First-principles data

DFT-LDA run on wurtzite-type AlN with lithium substituted on 16.7% and phosphorus on 16.7% of the cation sites, stress-free, Al32Li8P8N48 SQS supercell, one configuration, monodomain (remark: not checked against measurements; the gap is narrow, which makes responses unsure) finished: piezoelectric constant e33 = 2.02 C/m², piezoelectric constant e31 = -0.34 C/m², piezoelectric constant e15 = -0.18 C/m², piezoelectric constant e31,f of a clamped film = -1.17 C/m²
DFT (PBEsol) run on HfO2 (polar orthorhombic Pca2₁) doped with Ca on 6.25% of the cation sublattice and charge-balanced by vacancies on 3.12% of O sites, fully relaxed, one Hf30Ca2O62 special quasirandom structure (SQS), single-domain, x_1 along the long axis and x_3 along P, with P referenced to fluorite (remark: not checked against measurements) finished: piezoelectric constant e33 = -1.11 C/m², piezoelectric constant e31 = -1.11 C/m², piezoelectric constant e32 = -1.36 C/m², piezoelectric constant e15 = -0.18 C/m², piezoelectric constant e24 = 0.56 C/m²
r2SCAN meta-GGA run on Pca2_1 ZrO2:(La,Gd) with 6.25% La and 6.25% Gd on the cation sublattice and 3.12% charge-compensating V_O on the O sublattice, fully relaxed, one Zr28La2Gd2O62 special quasirandom structure (SQS), single-domain, x_1 along the long axis and x_3 along P, with P referenced to fluorite (remark: not checked against measurements; the polar phase is strongly distorted; functionals disagree widely) finished: piezoelectric constant e33 = -0.19 C/m²
HSE06 hybrid DFT run on wurtzite Al0.67Sc0.33N with Hf on 18.8% of the cation sites and compensating vacancies on 6.25% of the cation sites, stress-free, one quasi-random Al20Sc16Hf9N48 cell, single domain (remark: not checked against measurements) finished: piezoelectric constant e33 = 5.41 C/m², piezoelectric constant e31 = -0.93 C/m², piezoelectric constant e15 = -0.03 C/m², piezoelectric constant e31,f of a clamped film = -6.91 C/m²
r2SCAN meta-GGA run on Ti-substituted Pca2₁ ZrO2, 6.25% of cation sites, (001) film with εxx = εyy = +2% in the film plane, one quasirandom Zr30Ti2O64 supercell, monodomain, index 1 for the long axis, index 3 for the polarization direction relative to fluorite (remark: not checked against measurements) finished: piezoelectric constant e33 = -2.24 C/m², piezoelectric constant e31 = -3.99 C/m², piezoelectric constant e32 = -2.45 C/m², piezoelectric constant e15 = -0.77 C/m², piezoelectric constant e24 = 0.60 C/m²
DFT-LDA run on polar orthorhombic Hf0.5Zr0.5O2 (space group Pca2₁), (001) film with εxx = εyy = -3% in the film plane, one quasirandom Hf16Zr16O64 supercell, monodomain, index 1 for the long axis, index 3 for the polarization direction relative to fluorite (remark: not checked against measurements; functionals disagree widely) finished: piezoelectric constant e33 = -0.73 C/m²
DFT-LDA run on Zr-substituted wurtzite GaN (cation-site fraction 18.8%) with compensating cation vacancies (cation-site fraction 6.25%), stress-free, Ga36Zr9N48 SQS supercell, one configuration, monodomain (remark: not checked against measurements) finished: piezoelectric constant e33 = 0.83 C/m², piezoelectric constant e31 = -0.25 C/m², piezoelectric constant e15 = -0.40 C/m², piezoelectric constant e31,f of a clamped film = -0.54 C/m²
r2SCAN meta-GGA run on Pca2_1 ZrO2:(La,Si) with 6.25% La and 3.12% Si on the cation sublattice and 1.56% charge-compensating V_O on the O sublattice, fully relaxed, one Zr29La2SiO63 special quasirandom structure (SQS), single-domain, x_1 along the long axis and x_3 along P, with P referenced to fluorite (remark: not checked against measurements; the polar phase is strongly distorted) finished: piezoelectric constant e33 = -1.17 C/m², piezoelectric constant e31 = -1.55 C/m², piezoelectric constant e32 = -1.76 C/m², piezoelectric constant e15 = 0.56 C/m², piezoelectric constant e24 = 1.40 C/m²
r2SCAN meta-GGA run on GaN (wurtzite), Y content 25% of cation sites, stress-free, Ga36Y12N48 SQS supercell, one configuration, monodomain (remark: not checked against measurements) finished: piezoelectric constant e33 = 1.59 C/m², piezoelectric constant e31 = -0.62 C/m², piezoelectric constant e15 = -0.33 C/m², piezoelectric constant e31,f of a clamped film = -1.34 C/m²
DFT-LDA run on Al0.75Sc0.25N (wurtzite), Y content 16.7% of cation sites, single-domain (0001) epitaxial film, +1% biaxial strain, alloy modeled by one Al28Sc12Y8N48 SQS (remark: not checked against measurements) finished: piezoelectric constant e33 = 3.19 C/m², piezoelectric constant e31 = -0.83 C/m², piezoelectric constant e15 = -0.25 C/m², piezoelectric constant e31,f of a clamped film = -3.43 C/m²
DFT (PBEsol) run on wurtzite-type GaN with calcium substituted on 33.3% and tantalum on 16.7% of the cation sites, stress-free, Ga24Ca16Ta8N48 SQS supercell, one configuration, monodomain (remark: not checked against measurements; functionals disagree widely) finished: piezoelectric constant e33 = 1.19 C/m²
HSE06 hybrid DFT run on Pca2₁ HfO2 with Al on 3.12% and V on 3.12% of the cation sites, fully relaxed, one Hf30AlVO64 special quasirandom structure (SQS), single-domain, x_1 along the long axis and x_3 along P, with P referenced to fluorite (remark: not checked against measurements) finished: piezoelectric constant e33 = -1.63 C/m², piezoelectric constant e31 = -2.96 C/m², piezoelectric constant e32 = -1.60 C/m², piezoelectric constant e15 = -0.67 C/m², piezoelectric constant e24 = 0.67 C/m²
r2SCAN+rVV10 run on Al0.75Sc0.25N (wurtzite), La content 8.33% of cation sites, single-domain (0001) epitaxial film, -2% biaxial strain, alloy modeled by one Al32Sc12La4N48 SQS (remark: not checked against measurements) finished: piezoelectric constant e33 = 1.90 C/m², piezoelectric constant e31 = -0.71 C/m², piezoelectric constant e15 = -0.60 C/m², piezoelectric constant e31,f of a clamped film = -1.59 C/m²
DFT (PBEsol) run on wurtzite Al0.67Sc0.33N with 6.25% Ca on the cation sublattice compensated by V_N on 2.08% of N sites, stress-free, Al29Sc16Ca3N47 SQS supercell, one configuration, monodomain (remark: not checked against measurements) finished: piezoelectric constant e33 = 2.64 C/m², piezoelectric constant e31 = -0.64 C/m², piezoelectric constant e15 = -0.33 C/m², piezoelectric constant e31,f of a clamped film = -2.42 C/m²
HSE06 hybrid DFT run on polar Pca2₁ ZrO2 with cation-site La and anion-site H fractions of 6.25% and 3.12% respectively, fully relaxed, one Zr30La2O62H2 special quasirandom structure (SQS), single-domain, x_1 along the long axis and x_3 along P, with P referenced to fluorite (remark: not checked against measurements) finished: piezoelectric constant e33 = -1.40 C/m², piezoelectric constant e31 = -2.03 C/m², piezoelectric constant e32 = -1.70 C/m², piezoelectric constant e15 = -0.36 C/m², piezoelectric constant e24 = 0.55 C/m²
DFT (PBEsol) run on wurtzite AlN with Ca on 16.7% of the cation sites and Si on 16.7% of the cation sites, stress-free, one quasi-random Al32Ca8Si8N48 cell, single domain (remark: not checked against measurements; functionals disagree widely) finished: piezoelectric constant e33 = 1.19 C/m²
r2SCAN meta-GGA run on Ti-substituted Pca2₁ Hf0.5Zr0.5O2, 6.25% of cation sites, (001) film with εxx = εyy = +1% in the film plane, one quasirandom Hf15Zr15Ti2O64 supercell, monodomain, index 1 for the long axis, index 3 for the polarization direction relative to fluorite (remark: not checked against measurements) finished: piezoelectric constant e33 = -1.96 C/m², piezoelectric constant e31 = -3.43 C/m², piezoelectric constant e32 = -2.15 C/m², piezoelectric constant e15 = -0.65 C/m², piezoelectric constant e24 = 0.58 C/m²
DFT (PBEsol) run on HfO2 in the polar orthorhombic Pca2_1 structure doped with Sn at 6.25% of cation sites and containing uncompensated O vacancies at 3.12% of O sites, fully relaxed, one Hf30Sn2O62 special quasirandom structure (SQS), single-domain, x_1 along the long axis and x_3 along P, with P referenced to fluorite (remark: not checked against measurements) finished: piezoelectric constant e33 = -1.21 C/m², piezoelectric constant e31 = -1.66 C/m², piezoelectric constant e32 = -1.58 C/m², piezoelectric constant e15 = -0.30 C/m², piezoelectric constant e24 = 0.59 C/m²
DFT-LDA run on wurtzite Al0.67Sc0.33N with Y on 8.33% of the cation sites, (0001) film at +3% biaxial strain, one quasi-random Al28Sc16Y4N48 cell, single domain (remark: not checked against measurements; functionals disagree widely) finished: piezoelectric constant e33 = 4.58 C/m²
DFT-LDA run on polar orthorhombic (Pca21) HfO2 with Ba on 3.12% of the cation sites and compensating vacancies on 1.56% of the O sites, (111) film at -3% biaxial strain, one quasi-random Hf31BaO63 cell, single domain, axis 1 the long one and 3 along the polarization as counted from fluorite (remark: not checked against measurements) finished: piezoelectric constant e33 = -2.58 C/m², piezoelectric constant e31 = -1.07 C/m², piezoelectric constant e32 = -1.93 C/m², piezoelectric constant e15 = -0.07 C/m², piezoelectric constant e24 = 0.70 C/m²
DFT (PBEsol) run on GaN (wurtzite), Y content 33.3% of cation sites, stress-free, Ga32Y16N48 SQS supercell, one configuration, monodomain (remark: not checked against measurements) finished: piezoelectric constant e33 = 1.91 C/m², piezoelectric constant e31 = -0.68 C/m², piezoelectric constant e15 = -0.36 C/m², piezoelectric constant e31,f of a clamped film = -1.75 C/m²
DFT (PBEsol) run on Hf0.5Zr0.5O2 (polar orthorhombic Pca2₁) doped with Mg on 3.12% of the cation sublattice and charge-balanced by vacancies on 1.56% of O sites, (001) film with εxx = εyy = -3% in the film plane, one quasirandom Zr16Hf15MgO63 supercell, monodomain, index 1 for the long axis, index 3 for the polarization direction relative to fluorite (remark: not checked against measurements; functionals disagree widely) finished: piezoelectric constant e33 = -0.19 C/m²
HSE06 hybrid DFT run on polar orthorhombic (Pca21) ZrO2 with N on 3.12% of the anion sites and compensating vacancies on 1.56% of the O sites, mechanically free, Zr32O61N2 cell, monodomain, long axis as 1, polarization as 3, sign of P taken from the fluorite reference (remark: not checked against measurements) finished: piezoelectric constant e33 = -1.02 C/m², piezoelectric constant e31 = -1.62 C/m², piezoelectric constant e32 = -1.54 C/m², piezoelectric constant e15 = -0.24 C/m², piezoelectric constant e24 = 0.63 C/m²
DFT (PBEsol) run on wurtzite-type AlN with magnesium substituted on 6.25% and molybdenum on 2.08% of the cation sites, stress-free, Al44Mg3MoN48 SQS supercell, one configuration, monodomain (remark: not checked against measurements) finished: piezoelectric constant e33 = 1.75 C/m², piezoelectric constant e31 = -0.65 C/m², piezoelectric constant e15 = -0.32 C/m², piezoelectric constant e31,f of a clamped film = -1.26 C/m²